Within r2SCAN, Zr3Tc2Ge3 (Cmcm) is found to have a formation energy from the elements of -0.64 eV per atom.
Within r2SCAN, Li3Ca3As2N (P31m) is found to have a formation energy from the elements of -0.97 eV per atom.
Within r²SCAN+rVV10, Cs4HgS2 (P3m1) is found to have a formation energy from the elements of -1.00 eV per atom.
Na8IrHF12 (C2/m) was studied in r2SCAN, where its formation energy from the elements equals -2.54 eV per atom.
Ag2BaO2 (P-3m1) was studied in r²SCAN+rVV10, where its formation energy from the elements equals -1.03 eV per atom.
SiPBr (Pmn21) was studied in r²SCAN+D4, where its formation energy from the elements equals -0.44 eV per atom.
ReIrSi2 (P21) was studied in r2SCAN, where its formation energy from the elements equals -0.43 eV per atom.
Cs2ScGaI6 (R-3) was studied in r²SCAN+rVV10, where its formation energy from the elements equals -1.37 eV per atom.
Within r2SCAN, PtTi2H2 (I4/mmm) is found to have a formation energy from the elements of -0.64 eV per atom.
CsCl-type thallium bromide (Pm-3m) was studied in r²SCAN+rVV10, where its formation energy from the elements equals -0.95 eV per atom. In the lab, TlBr (Pm-3m) shows a formation enthalpy of -41.4 kcal/mol (single crystal, 298 K).
Ca4Ga3Al3O13 (P-43n) was studied in r2SCAN, where its formation energy from the elements equals -2.88 eV per atom.
Within BEEF-vdW, Li15Cu8Ge6 (R-3m) is found to have a formation energy from the elements of -0.27 eV per atom.
potassium calcium fluoride (Pm-3m) was studied in r²SCAN+rVV10, where its formation energy from the elements equals -3.72 eV per atom.
HgBaSbP (P4/nmm) was studied in r²SCAN+rVV10, where its formation energy from the elements equals -0.62 eV per atom.
GaNaI4 (I-4) was studied in r²SCAN+rVV10, where its formation energy from the elements equals -0.84 eV per atom.
ZnLa2O4 (P-3m1) was studied in r2SCAN, where its formation energy from the elements equals -2.99 eV per atom.